Computed values

crystal & symmetry & case & theory & remark & result \\
\hline
anatase (TiO2) & - & nickel dopant on a titanium site, charge 0, atom: Ti with 6 O at 1.91 to 2.01 Å, 3.0 Å from the defect & DFT (r2SCAN) & metastable, as the same atoms form a lower defect & Bader charge of Ti (ground state) 2.34 e; change in the Bader charge of Ti (from the perfect crystal) 0.00 e \\
the aqueous oxidation of the Si-H bond of SiH2(OH)-H by H2O2 & - & 3 further explicit waters, etchant at 1 mol/L, multistep oxidation & ωB97M-V/SMD//B3LYP-D4 & this method missed its lab check & gas-phase electronic part of the Gibbs energy barrier at 25 °C 23.1 kJ/mol; continuum solvation part of the Gibbs energy barrier at 25 °C 44.7 kJ/mol; zero-point part of the Gibbs energy barrier at 25 °C -0.3 kJ/mol; thermal enthalpy part of the Gibbs energy barrier at 25 °C -4.2 kJ/mol; entropic (-TΔS) part of the Gibbs energy barrier at 25 °C 53.0 kJ/mol \\
layered hexagonal phase of AlN containing zinc at 16.7% and zirconium at 16.7% of the cation sites, constrained to stay flat & - & in-plane lattice fixed to that of wurtzite (0001) at -2% biaxial strain, one Al32Zn8Zr8N48 special quasirandom structure & r2SCAN+rVV10 & - & effective coordination number of Al 3.3; mean bond length of Al 1.802 Å; effective coordination number of Zn 3.1; mean bond length of Zn 1.895 Å; effective coordination number of Zr 3.9; mean bond length of Zr 2.018 Å \\
OH-terminated α-cristobalite SiO2(101) with 4.9 single Si-OH groups per nm² & - & band of the Si-O stretch of OH bonded to Si (mixed with the motion of the slab's own bonds; one mode per cell) at the reacting site before the step O-HfCl3* + H2Se → O-HfCl2(SeH)* + HCl (earlier: HfCl4 binds at O-H and loses Cl as HCl), in-plane cell area of 1.6 nm² & HSE06-D3(BJ) & - & mean length of the stretching bonds 1.614 Å \\
ring-opening step cyclo[C(CC)CCCHCH]* → CHCHC(CC)CC* on Al/Ru-terminated RuAl(110) & - & - & rev-vdW-DF2 & not checked against measurements & reaction energy (each species adsorbed separately) 0.77 eV \\
SiHCl3* → SiCl3* + H* on I-precovered, Si-terminated tetragonal MoSi2(112) (5.6 I/nm²) & - & in-plane cell area 1.24 nm² & harmonic transition-state theory on RPBE//rev-vdW-DF2 & the surface itself rearranges; the barrier may be too high, as the path starts above the reactants' lowest state; the layer rearranges into a higher form than its reference, and a lower one may exist; the search may have missed a lower arrangement of the layer; may be too fast, as any rise to the separated fragments isn't counted; the reactant is unbound in this method, so this means little & log10 of the forward rate constant in s⁻¹ (200 °C) -23.5; log10 of the forward rate constant in s⁻¹ (300 °C) -17.2; log10 of the forward rate constant in s⁻¹ (400 °C) -12.8 \\
non-crystalline Ga-Zn oxide of metal composition Ga:Zn = 2:1 & - & O atom (bonded to 2 Ga and 1 Zn; 2.95 Å from the defect) at an O vacancy holding two H (charge +2; as one H on metal and a hydroxyl; the missing O was bonded to 2 Ga and 1 Zn; nearest metals Zn at 1.7 Å, Ga at 1.8 Å, Ga at 3.1 Å, Ga at 3.3 Å and Ga at 3.3 Å) & DFT (r2SCAN) & such values missed their lab check; a learned potential made the glass; includes a lasting rearrangement of the glass & quadrupole coupling C_Q of ¹⁷O 5.53 MHz; field-gradient asymmetry η 0.43 \\
amorphous In-Ga-Zn-O (In:Ga:Zn = 3:1:1) & - & In atom (bonded to 5 O; 2.51 Å from the defect) at interstitial H (charge +1; as a hydroxyl; nearest metals In at 2.5 Å, Ga at 2.6 Å, In at 2.7 Å, In at 2.7 Å and In at 2.7 Å) & HSE06 on r2SCAN geometries & such values missed their lab check, which had only other elements; a learned potential made the glass; the sign means little, as η is near 1 & quadrupole coupling C_Q of ¹¹⁵In 223 MHz \\
the product complex of the gas-phase ligand exchange ReF6 + AlH(CH3)2 → ReHF5 + Al(CH3)2F & - & doublet & PBE0-D3(BJ)//ωB97X-D3(BJ) & not checked against measurements; strong spin-orbit coupling is left out & enthalpy at 298 K relative to the separated reactants -218.3 kJ/mol \\
a regular N atom near the interface of nitrided SiO2 on the polar faces of 4H-SiC & - & 1.0 Å into the 4H-SiC from interface 2, the C face, (000-1), of 4H-SiC against nitrided SiO2, total charge +1, reaction: H in a bond of the channel → H on the interface's N & hybrid DFT (HSE06) & one path at one site in one model; not checked against measurements & reverse barrier 0.87 eV \\
(0001) surface of β-Si3N4 bearing 6.0 NH2 and 6.0 NH per square nanometer & - & band of the skeletal bend at CH bonded to two C and Ru (mixed with the antisymmetric Ru-C stretch of CH bonded to two C and Ru; the lower in wavenumber of 2 such; 2 modes per cell) at the reacting site after the step N-H* + RuCp2 → N-Ru(C5H5)* + CpH, in-plane cell area of 1.5 nm² & DFT-PBEsol & not checked against measurements; the product may have lower forms & infrared intensity (per cell, field normal to the surface) 0.9 km/mol \\
the gas-phase ion-pair formation e⁻ + As(NMe2) → As⁻ + NMe2⁺ (rearranged) + e⁻ & - & - & B2GP-PLYP-D3(BJ)//ωB97X-D3(BJ) & not checked against measurements; a ground state's spin is unsure & thermochemical threshold energy at 0 K 7.24 eV \\
non-crystalline Ga-Zn oxide of metal composition Ga:Zn = 5:1 & - & Ga atom (neighbours O at 1.84, 1.85, 1.88 and 1.90 Å; nearest metal Ga at 3.08 Å; 4.25 Å from the defect) at an O vacancy holding one H (charge 0; as H on metal; the missing O was bonded to 2 Ga and 2 Zn; nearest metals Zn at 1.8 Å, Ga at 1.9 Å, Ga at 2.0 Å, Zn at 2.2 Å and Ga at 3.3 Å) & LAK on r2SCAN geometries & a learned potential made the glass; it may ionize in a larger cell; this form is never the stable one in HSE06 & net s spin on the atom (in its PAW sphere) 0.005 electrons; net p spin on the atom (in its PAW sphere) 0.003 electrons; net d spin on the atom (in its PAW sphere) 0.001 electrons \\
free-standing (100)-cut slab of CaF₂-type CeO2 (Fm-3m) containing 6 cation planes & - & ε_xx = ε_yy = -2%, clean slab & one-shot HSE06 on r2SCAN+rVV10 orbitals and geometries & not checked against measurements; one-shot gaps come out too wide in this compound; the k-mesh can miss a band edge & electron affinity (from the bulk band edge, mean of both faces) 3.70 eV \\
monoclinic ZrO2(-111) hydroxylated to 4.5 bridging OH/nm² & - & reaction O-H* + AlCl3 → O-AlCl2* + HCl (first ligand exchange), in-plane supercell area of 1.33 nm² & HSE06-D3(BJ)//r2SCAN+rVV10 & not checked against measurements & reaction energy (from the separated reactants to the separated products) -2.44 eV \\
homogeneous gas-phase step Sb(N(CH3)2)3 + NH2 ⟶ NH3 + Sb(CH3NCH2)(N(CH3)2)2 & - & - & r2SCAN-D4//ωB97X-D3(BJ) & - & reaction enthalpy at 298 K -71.7 kJ/mol \\
2H-MoS2 & - & phosphorus dopant on a sulfur site paired with a molybdenum-site vacancy, 2H polytype, at the measured lattice, charge -3, atom: P with 3 S at 2.08 to 2.60 Å and 2 Mo at 2.47 Å, part of the defect & r2SCAN ΔSCF & such values missed their lab check, which had only other elements & final-state (screening) part of the P 2p shift (relative to P on S's site at charge -1) -0.10 eV \\
Ir(111), with a quarter layer of O in fcc hollows (2×2) & - & Cl atom (bonded to W; Cl-W 2.26 Å) of intact adsorbed WOCl4, coverage 0.98 per nm² & PBEsol ΔSCF on r2SCAN+rVV10 geometries & its lab check passed, but had no case like this; partly dissociated, with a bond stretched by over 18%; at best metastable, as a reacted form is lower; a bond of the surface opens & core-level Cl 2p3/2 binding energy (from the Fermi level, calibrated to one measured line) 198.24 eV \\
hexagonal GaN & - & lithium dopant on a gallium site paired with a manganese dopant on a gallium site, charge -2, Cs symmetry, local vibrational mode: the 6th highest of 8, in a phonon gap & DFT (r2SCAN) & its lab check passed, but had no case like this & isotope shift of the harmonic wavenumber (⁶Li in place of ⁷Li at the defect's Li) 8.4 cm-1 \\
monoclinic (P21/c) HfO2 with Si on 6.25% of the cation sites and Sn on 6.25% of the cation sites & - & stress-free, one quasi-random Hf28Si2Sn2O64 cell & DFT (LDA) & not checked against measurements & mean optical permittivity 4.89 \\
amorphous In-Ga-Zn-O (In:Ga:Zn = 10:1:1) & - & O atom (bonded to 4 In; 3.47 Å from the defect) at interstitial H (charge +1; as a hydroxyl; nearest metals In at 2.7 Å, In at 2.7 Å, In at 2.7 Å, In at 3.2 Å and In at 3.2 Å) & DFT (r2SCAN) & not checked against measurements; a learned potential made the glass; the structure isn't a minimum in HSE06; without the cell's charged background, about 0.2 eV higher per unit of positive charge; with the core hole its sign may differ & initial-state O 1s binding-energy shift (relative to its element's mean in the defect-free film) 0.42 eV; initial-state O 1s binding-energy shift (relative to the same atom without the defect) 0.31 eV \\
Sn-doped InSb (F-43m, 9.0×10²⁰ cm⁻³, 6.25% of In sites substituted) & - & neutral dopant in a periodic supercell, lattice parameters fixed at undoped r2SCAN+rVV10 values, -43m site symmetry & DFT (r2SCAN) & not checked against measurements & mean nearest-neighbor distance of Sn 2.867 Å; displacement of Sn from the lattice site 0.00 Å; mean nearest-neighbor distance of the replaced atom in the undoped host 2.824 Å \\
gas-phase Ru(p-cymene)(chd) + CH3 ⟶ Ru(cyclo[C(CH(CH2)(CH3))CHCHC(CH3)CHCH])(chd) + CH4 & - & chd: 1,3-cyclohexadiene, cymene: p-cymene & transition-state theory with Eckart tunneling on PBE0-D3(BJ)//ωB97X-D3(BJ) & not checked against measurements & log10 of the rate constant in cm³ molecule⁻¹ s⁻¹ (100 °C, high-pressure limit) -17.8; log10 of the rate constant in cm³ molecule⁻¹ s⁻¹ (200 °C, high-pressure limit) -17.0; log10 of the rate constant in cm³ molecule⁻¹ s⁻¹ (300 °C, high-pressure limit) -16.4; log10 of the rate constant in cm³ molecule⁻¹ s⁻¹ (400 °C, high-pressure limit) -15.9 \\
R3m InGaZnO4 with 11.1% of the Ga atoms replaced by Ta (1.4×10²¹ cm⁻³) & - & periodically doped crystal, Ga and Zn segregated by layer, neutral dopants in a C_s configuration, cell held at the pristine r2SCAN size and shape, no spin-orbit interaction & TASK on r2SCAN geometries & not checked against measurements; another form is close in energy, and other methods may prefer it & shift of the valence band edge on doping (aligned at the host's cores) -0.119 eV; spectral weight kept by the valence band edge 92 %; share of the valence band edge on Ta 0.2 %; shift of the conduction band edge on doping (aligned at the host's cores) -0.096 eV; spectral weight kept by the conduction band edge 98 %; share of the conduction band edge on Ta 1.2 % \\
near-interface O vacancy in GeO2/Ge(001) & - & layer: amorphous GeO2, distance from interface 1: 0.4 Å, bonded atoms: 2 Ge & HISS & one site in one model; shallow levels aren't counted & stable charge across the gap of Ge 0.00 e \\
Si(100)-(2×1), with one F on each dimer atom & - & etch step (*Si)2SiF2 + Br2(g) → (*Si)SiBrF2 + *SiBr (Br2 breaking the Si-Si back bond; once the site has reacted with 1 F2), 1.18 nm² cell & HSE06-D3(BJ)//r2SCAN+rVV10 & its k-points omit Γ, so the gap may be too wide & computed gap of the thin slab with its surface states (before the step) 1.91 eV; highest occupied level of the slab (before the step, relative to vacuum) -7.13 eV; lowest unoccupied level of the slab (before the step, relative to vacuum) -5.22 eV; computed gap of the thin slab with its surface states (at the transition state) 1.66 eV; computed gap of the thin slab with its surface states (with the products adsorbed) 2.03 eV \\
Ta(110) at a terrace loading of 0.8 Cl/nm² & - & etch step *TaO + *Cl → TaOCl(g) (the Ta is an adatom, and takes Cl from the terrace), surface area of 1.23 nm² per cell & r2SCAN+rVV10 & not checked against measurements & reaction energy (to the adsorbed products, before desorption) 0.04 eV \\
2H-MoTe2 (P63/mmc) with Br on 1% of the Te sites (2.6×10²⁰ cm⁻³) & - & bulk layered crystal, periodic array of neutral dopants, at the undoped r2SCAN+rVV10 lattice, site symmetry m, no spin-orbit coupling & TASK on r2SCAN+rVV10 geometries & not checked against measurements; another form is close in energy, and other methods may prefer it & computed mean energy of the majority-spin impurity band in the gap (above the valence band edge) 0.69 eV; computed bottom of the majority-spin impurity band in the gap (above the valence band edge) 0.66 eV; computed top of the majority-spin impurity band in the gap (above the valence band edge) 0.69 eV; filling of the majority-spin impurity band in the gap 100 %; share on Br of the majority-spin impurity band in the gap 3 %; share on Br's neighbors of the majority-spin impurity band in the gap 57 % \\
amorphous HfSiO4 & - & reaction Si-O + HCl → Si-Cl + H-O of one molecule with one Si-O bond, at one 1.57 Å bond picked for a low transition state, with the attacked Si bonded to 4 O, and the leaving O to 1 Si and 1 Hf at an angle of 163° to the bond & PBE0-D3(BJ) on r2SCAN+rVV10 geometries & a learned potential made the glass; the molecule splits at another bond first; the attacked bond doesn't fully break & computed gap of the cell at Γ (in the product) 6.18 eV \\
monoclinic HfO2 & - & fluorine dopant on an oxygen site paired with a magnesium dopant on a hafnium site, charge 0, spin 1/2, on the O site with 3 Hf at a mean 2.08 Å, about C1 symmetry, nucleus: F with 1 Mg at 2.07 Å and 2 Hf at 2.14 to 2.23 Å, part of the defect, 2.72 Å from the atom with the most spin & r2SCAN on HSE06 geometries & this charge is never the stable one; in a test radical the isotropic part was over 25% off the all-electron value & isotropic ¹⁹F hyperfine coupling a 3.23 MHz; axial ¹⁹F hyperfine coupling b (A∥ = a + 2b) 6.84 MHz \\
cubic Y2O3 & Ia-3 & fluorine dopant on an oxygen site, N↑ − N↓ equivalent to 0 μB at q = +1 and 1 μB at q = 0 & DD-r2SCAN & - & mass-weighted displacement ΔQ between the charge states (+1/0) 2.95 amu^½ Å; largest displacement of an atom between the charge states (+1/0) 0.18 Å \\
amorphous In-Ga-Zn oxide (In:Ga:Zn = 2:1:2) & - & O atom (bonded to 3 In and 1 Zn; 3.13 Å from the defect) at interstitial H (charge -1; as a hydroxyl; nearest metals Zn at 2.6 Å, In at 2.6 Å, In at 2.9 Å, In at 2.9 Å and In at 3.0 Å) & DFT (r2SCAN) & such values missed their lab check; a learned potential made the glass; it may ionize in a larger cell; metals trap two of the electrons, and in HSE06 such forms are almost never as stable as charge +1 & quadrupole coupling C_Q of ¹⁷O 2.67 MHz; field-gradient asymmetry η 0.62 \\